Calculated properties

According to HSE06, C₁₃H₁₄F₃NO₃ (P2₁) has a calculated bandgap of 4.84 eV.
At the HSE06 level, Cs₄AuHF₂ (P2/m) shows a calculated bandgap of 3.13 eV.
According to HSE06, LaPdScS₃ (P2₁/m) has a calculated bandgap of 0.00 eV.
At the HSE06 level, Li₃Np₂PuSe₆ (C2/m) shows a calculated bandgap of 1.33 eV.
According to r2SCAN, BaPtGa₃ (I4mm) has a calculated bandgap of 0.00 eV.
According to r²SCAN+rVV10, C₁₈H₁₅IO₂S (P2₁) has a calculated bandgap of 2.89 eV.
According to r2SCAN, La₂Ni₃Ga₆ (P6̄2m) has a calculated bandgap of 0.00 eV.
At the r2SCAN level, Sr₂RhGa₂ (C2/m) shows a calculated bandgap of 0.00 eV.
According to HSE06, Cs₂NaNbBr₆ (Fm3̄m) has a calculated bandgap of 1.61 eV.
At the GW (G0W0 from r²SCAN) level, thallium dodecahydro-closo-dodecaborate (Fm3̄) shows a calculated bandgap of 6.49 eV.
At the HSE06 level, RhSbS4 (C2/m) shows a calculated bandgap of 1.70 eV.
At the r2SCAN level, LaY₃Mg₄ (P4/mmm) shows a calculated bandgap of 0.00 eV.
According to HSE06, Na₄AgTeO₆ (C2/c) has a calculated bandgap of 1.96 eV.
According to HSE06, C₄H₁₀N₈O₆ (P1̄) has a calculated bandgap of 2.91 eV.
At the HSE06 level, TlAgO(SeO4) (C2/c) shows a calculated bandgap of 1.96 eV.
According to HSE06, AgHgSe (C2/m) has a calculated bandgap of 1.17 eV.